Calculated properties

tetragonal CaYPd₆ [P4/mmm], neutral vacancy on the Pd sublattice (V(Pd)) (next to 2 Ca, 8 Pd and 2 Y), 32-atom cell / r2SCAN+SOC / density of states within about 0.4 eV of the Fermi level: 0.605 states/eV per atom
Sc6Ag5Bi [C2/m] / DFT (r2SCAN) / density of states within about 0.4 eV of the Fermi level: 0.885 states/eV per atom
AlB2-type TaB2 [P6/mmm], Ce substituting for Ta, 12.5% Ce / hybrid DFT (HSE06) / density of states within about 0.4 eV of the Fermi level: 0.297 states/eV per atom
trigonal Pt₂Ge [P31m], Au at the Pt position (Au(Pt)) (11-fold site), 1 in 18 / DFT (r2SCAN) / density of states within about 0.4 eV of the Fermi level: 0.164 states/eV per atom
Y2CoZn [P4/mmm] / DFT (PBEsol) / density of states within about 0.4 eV of the Fermi level: 0.751 states/eV per atom / spin polarisation near the Fermi level: -6.17 % / largest spin moment on one atom: 0.684 μB
trigonal VWN₂ [P3m1], Ni at the vanadium position (Ni(V)) (site 3 of 3), 1 in 12 / r2SCAN+rVV10 / density of states within about 0.4 eV of the Fermi level: 0.452 states/eV per atom
tetragonal Ti₈HfVGe₆ [I-42m] / DFT (r2SCAN) / density of states within about 0.4 eV of the Fermi level: 0.784 states/eV per atom / energy of mixing from Ti4VGe3 and Ti4HfGe3 in the I4/mcm structure: -0.513 meV/atom
hexagonal MgCu₂In [P6₃/mmc] / DFT (r2SCAN) / density of states within about 0.4 eV of the Fermi level: 0.268 states/eV per atom
hexagonal ordered LaCuGe₀.₅Sn₀.₅ [P-6m2], As at the Ge position (As(Ge)), 1 in 4 / DFT (PBEsol) / density of states within about 0.4 eV of the Fermi level: 0.582 states/eV per atom
rhombohedral Zr₃NbCo₈ [R3m], Ta at the Zr position (Ta(Zr)) (next to 12 Co, 1 Nb and 3 Zr), 11.1% Ta / DFT (PBEsol) / density of states within about 0.4 eV of the Fermi level: 1.312 states/eV per atom
LuRh₂ Laves phase, Ni at the Rh position (Ni(Rh)), 1 in 16 / DFT (PBEsol) / density of states within about 0.4 eV of the Fermi level: 0.734 states/eV per atom
orthorhombic ZnIr₂Pd₅ [Imma] / DFT (PBEsol) / density of states within about 0.4 eV of the Fermi level: 1.162 states/eV per atom
Hf2ZrS4Te2 [P-3m1], neutral Te vacancy, 36-atom cell / rVV10 / density of states within about 0.4 eV of the Fermi level: 0.341 states/eV per atom
orthorhombic Mo₂AlSiGe₂ [Amm2] / r2SCAN+rVV10 / density of states within about 0.4 eV of the Fermi level: 0.380 states/eV per atom / energy of mixing from MoAlGe and MoSiGe in the I4mm structure: -13.10 meV/atom
tetragonal Mn₈Si [I4/mmm] / DFT (r2SCAN) / density of states within about 0.4 eV of the Fermi level: 1.136 states/eV per atom
NbIrCu4 [F-43m] / SCAN+rVV10 / density of states within about 0.4 eV of the Fermi level: 0.309 states/eV per atom
cubic Cr₃PtN [Pm-3m], S at the N position (S(N)), 1 in 8 / DFT (r2SCAN) (remark: doubtful) / density of states within about 0.4 eV of the Fermi level: 0.901 states/eV per atom / spin polarisation near the Fermi level: 42.60 % / largest spin moment on one atom: 2.687 μB
Zr8In2C3N3 [P-3m1] / vdW-DF-cx / density of states within about 0.4 eV of the Fermi level: 0.272 states/eV per atom
V5CAs3 [P63/mcm] / BEEF-vdW / density of states within about 0.4 eV of the Fermi level: 0.902 states/eV per atom
hexagonal Sc₄CuC₂Sb [P-6m2], neutral vacancy on the Sc sublattice (V(Sc)) (site 2 of 2), 32-atom cell / DFT (r2SCAN) / density of states within about 0.4 eV of the Fermi level: 0.351 states/eV per atom
tetragonal MgNi₂In [P4/mmm] / DFT (PBEsol) / density of states within about 0.4 eV of the Fermi level: 0.549 states/eV per atom
Ba5InAl5 [P-6m2], Ga substituting for Al (4-fold site), 1 in 15 / rev-vdW-DF2 (remark: doubtful: the cells may differ in a second way, such as a distortion that only some of them made, so their differences needn't come from the stated change) / density of states within about 0.4 eV of the Fermi level: 0.611 states/eV per atom
tetragonal VAu₃ [I4/mmm] / DFT (PBEsol) / density of states within about 0.4 eV of the Fermi level: 0.869 states/eV per atom / largest spin moment on one atom: 2.192 μB
orthorhombic Mg₁₀NiRh₇Bi₂ [Imm2], middle pair / DFT-LDA / density of states within about 0.4 eV of the Fermi level: 0.539 states/eV per atom
La3CoBi [R-3m], In substituting for Bi, 1 in 7 / DFT (r2SCAN) / density of states within about 0.4 eV of the Fermi level: 0.838 states/eV per atom
orthorhombic TiMoGe₄ [Pmn2₁] / TPSS / density of states within about 0.4 eV of the Fermi level: 0.564 states/eV per atom / energy of mixing from TiGe2 and MoGe2 in the Pnma structure: 53.16 meV/atom
tetragonal Cs₂OsCl₅Br [I4mm], I at the Br position (I(Br)), 1 in 4 / r2SCAN-L (remark: doubtful: the cells may differ in a second way, such as a distortion that only some of them made, so their differences needn't come from the stated change) / density of states within about 0.4 eV of the Fermi level: 0.384 states/eV per atom / spin polarisation near the Fermi level: -94.56 %
trigonal BaScV₂O₈ [P-3m1] / DFT (PBEsol) / density of states within about 0.4 eV of the Fermi level: 0.643 states/eV per atom / spin polarisation near the Fermi level: -28.07 % / largest spin moment on one atom: 0.115 μB
TaVPd10 [C2/m] / DFT (r2SCAN) / density of states within about 0.4 eV of the Fermi level: 0.723 states/eV per atom / spin polarisation near the Fermi level: 22.44 % / largest spin moment on one atom: 1.745 μB / energy of mixing from VPd5 and TaPd5 in the Cmmm structure: -8.643 meV/atom
trigonal ordered In₂.₅Al₀.₅N₂P [P3m1], Zn at the In position (Zn(In)) (site 5 of 5), 20% Zn / DFT (PBEsol) / density of states within about 0.4 eV of the Fermi level: 0.143 states/eV per atom
monoclinic Hf₃Ni₂Si₄ [C2/m] / DFT (PBEsol) / density of states within about 0.4 eV of the Fermi level: 0.362 states/eV per atom
monoclinic Hf₂NbVN₄ [Cm] / DFT (r2SCAN) / density of states within about 0.4 eV of the Fermi level: 0.248 states/eV per atom